Computed values

scalar-relativistic CCSD(T) gives an isolated system of two neutral magnesium atoms (lowest electronic state found, head-on collision, by centre-of-mass energy) (remark: not checked against measurements) a distance of closest approach (at 1 eV) of 2.442 Å, a distance of closest approach (at 3 eV) of 2.045 Å, a distance of closest approach (at 10 eV) of 1.503 Å, a distance of closest approach (at 30 eV) of 1.085 Å, a distance of closest approach (at 100 eV) of 0.797 Å and a distance of closest approach (at 300 eV) of 0.573 Å. scalar-relativistic CCSD(T) gives an isolated system of one neutral lithium atom and one neutral zinc atom (lowest electronic state found, head-on collision, by centre-of-mass energy) (remark: not checked against measurements) a distance of closest approach (at 1000 eV) of 0.266 Å and a distance of closest approach (at 3000 eV) of 0.1576 Å.